DFT results

Compound & Symmetry & Case & Method & Remark & Result \\
\hline
Zn2HgTe3 & Pm & Sb-for-Zn substitution (site 4 of 4), 1 of 8 replaced & r²SCAN & doubtful & substitutional energy 2.7 eV \\
MoV4 & - & (0001) film, ~9 Å slab cut parallel to the {111} planes of the cubic parent structure & GGA-PBEsol & - & length of lattice vector a 4.222 Å; mean distance to the closest neighbouring atom 2.427 Å; thickness d from the bottommost to the topmost atom 7.228 Å \\